r2SCAN run on titanium platinum silicide Ti2Pt3Si4 [Cmce, #64] finished: main component Vzz of the EFG tensor at Ti = -3.97 ×10²¹ V/m², η of the EFG at Ti = 0.55, Ti quadrupolar coupling constant CQ (absolute value) = 23.7 MHz, max. NQR freq. (Ti) = 4.92 MHz
r2SCAN run on WAlSi [I4mm] finished: main component Vzz of the EFG tensor at W = -5.25 ×10²¹ V/m², η of the EFG at W = 0.00, main component Vzz of the EFG tensor at Al = -1.94 ×10²¹ V/m², η of the EFG at Al = 0.00, Al quadrupolar coupling constant CQ (absolute value) = 6.89 MHz, max. NQR freq. (Al) = 2.07 MHz
r2SCAN run on Zr3Ir2CuZn2Al [Amm2] finished: main component Vzz of the EFG tensor at Cu = 3.30 ×10²¹ V/m², η of the EFG at Cu = 0.39, Cu quadrupolar coupling constant CQ (absolute value) = 17.5 MHz, max. NQR freq. (Cu) = 8.99 MHz, main component Vzz of the EFG tensor at Zn = 2.54 ×10²¹ V/m², η of the EFG at Zn = 0.66
r2SCAN+rVV10 run on C16H16F3NO4 [P-1, #2] finished: main component Vzz of the EFG tensor at N = -7.61 ×10²¹ V/m², η of the EFG at N = 0.09, N quadrupolar coupling constant CQ (absolute value) = 3.76 MHz, max. NQR freq. (N) = 2.91 MHz
r2SCAN+U run on LuFePoO6 [P-31c] finished: main component Vzz of the EFG tensor at Lu = -1.66 ×10²¹ V/m², η of the EFG at Lu = 0.01, Lu quadrupolar coupling constant CQ (absolute value) = 140 MHz, max. NQR freq. (Lu) = 30.0 MHz, main component Vzz of the EFG tensor at Fe = 1.92 ×10²¹ V/m², η of the EFG at Fe = 0.00
r2SCAN+U+rVV10 run on TlMgMnCl5 [C2/c] finished: main component Vzz of the EFG tensor at Mn = -1.96 ×10²¹ V/m², η of the EFG at Mn = 0.88, Mn quadrupolar coupling constant CQ (absolute value) = 15.6 MHz, max. NQR freq. (Mn) = 4.21 MHz
r2SCAN run on Ti5Fe4Ag intermetallic [P4/mmm, #123] finished: main component Vzz of the EFG tensor at Ag = -3.04 ×10²¹ V/m², η of the EFG at Ag = 0.00
r2SCAN+rVV10 run on C2H4O2N2 [P21/c, #14] finished: main component Vzz of the EFG tensor at N = 8.71 ×10²¹ V/m², η of the EFG at N = 0.88, N quadrupolar coupling constant CQ (absolute value) = 4.30 MHz, max. NQR freq. (N) = 4.17 MHz
r2SCAN run on scandium platinum antimonide Sc2PtSb [Amm2, #38] finished: main component Vzz of the EFG tensor at Sb = -8.65 ×10²¹ V/m², η of the EFG at Sb = 0.64, Sb quadrupolar coupling constant CQ (absolute value) = 114 MHz, max. NQR freq. (Sb) = 31.9 MHz
r2SCAN run on palladium aluminum fluoride PdAlF6 [P-1, #2] finished: main component Vzz of the EFG tensor at Al = -2.25 ×10²¹ V/m², η of the EFG at Al = 0.08, Al quadrupolar coupling constant CQ (absolute value) = 7.99 MHz, max. NQR freq. (Al) = 2.39 MHz
r2SCAN run on LaPO4 [P21/c] finished: main component Vzz of the EFG tensor at La = 9.54 ×10²¹ V/m², η of the EFG at La = 0.70, La quadrupolar coupling constant CQ (absolute value) = 47.5 MHz, max. NQR freq. (La) = 9.64 MHz, main component Vzz of the EFG tensor at P = -0.97 ×10²¹ V/m², η of the EFG at P = 0.63
r2SCAN+rVV10 run on cesium sodium scandium antimonide Cs2NaScSb2 [Ibam, #72] finished: main component Vzz of the EFG tensor at Cs = -1.82 ×10²¹ V/m², η of the EFG at Cs = 0.32, Cs quadrupolar coupling constant CQ (absolute value) = 0.151 MHz, max. NQR freq. (Cs) = 0.032 MHz, main component Vzz of the EFG tensor at Na = -0.81 ×10²¹ V/m², η of the EFG at Na = 0.98